Computed values

An interstitial Co atom (Co_i) in α-gallium nitride (charge +2, spin 3/2, about C3v symmetry, nucleus: Ga with 4 N at 1.90 to 2.02 Å and 1 Co at 2.58 Å, 2.58 Å from the atom with the most spin, mean of 3 alike) was studied in HSE (remark: the isotropic part lacks core polarization), where its isotropic ⁶⁹Ga hyperfine coupling a equals -5.43 MHz and its axial ⁶⁹Ga hyperfine coupling b (A∥ = a + 2b) equals 0.68 MHz.